{"formula": "Br1 Cs1 I1 K1", "sg": "R3m", "xc": "r2SCAN", "unit-cell edge length a [Å]": 5.055, "cell length c [Å]": 25.24, "ρ_calc [g cm⁻³]": 3.378, "average nearest-neighbor distance [Å]": 3.499, "distance from bromine to the closest atom in its first coordination shell [Å]": 3.404, "distance from bromine to the furthest atom in its first coordination sphere [Å]": 3.640}
{"formula": "PbSnSSe", "sg": "C2/m", "xc": "vdW-DF2", "E_form [eV atom⁻¹]": -0.6}
{"formula": "Y2Au2Te", "sg": "P-6m2", "xc": "HSEsol", "atomic volume [Å3/atom]": 26}
{"formula": "Cl6 Li1 Na1 Sr2", "sg": "R3", "xc": "PBEsol", "bulk modulus K [GPa]": 21}
{"formula": "Be1 Cd4 Se2 Te3", "sg": "Cm", "xc": "PBE0", "lowest zone-center optical phonon frequency (negative if imaginary) [1/cm]": 33.14}
{"formula": "NbNi", "sg": "Cmcm", "xc": "HISS+SOC", "density of states within about 0.2 eV of the Fermi energy [states/eV per atom]": 0.730, "Fermi-surface average of vF [10⁵ m/s]": 3.360}
{"formula": "CoCN2", "sg": "P63/mmc", "xc": "WC", "lowest zone-center optical phonon frequency (negative if imaginary) [1/cm]": 83.48}
{"formula": "cubic perovskite rubidium magnesium trichloride", "case": "-1% biaxial strain in the (110) plane", "xc": "PET-OMAD-S+D3(BJ) (machine-learned potential)", "lowest zone-center optical phonon frequency (negative if imaginary) [1/cm]": 72.61}